DFT results

- Cd4SSeTe2 [Pm, monoclinic], +1.2% biaxial strain in the (001) plane: DFT (PBEsol) calculated band gap E_g 0.00 eV
- Hf3CrC2N2 [P4mm, tetragonal], +1% biaxial strain in the (001) plane: DFT (PBE) cell volume per atom 11.8 Å3/atom
- LiCr3O8 [Pnnm], spins alternating (001) planes: DFT (PBEsol) largest local spin magnetic moment μ_spin 2.025 μB, total energy with respect to the ferromagnetically initialized calculation -13.97 meV per Cr atom
- HfTi3O8 [P2, monoclinic], +3% biaxial strain in the (001) plane, other dimensions held: GFN1-xTB (tight binding) hole eff. mass (directional harmonic avg.) 1.189 m₀, strain energy 12.83 meV per atom, direction-averaged in-plane stress σ_ip (positive for tension) 6.537 GPa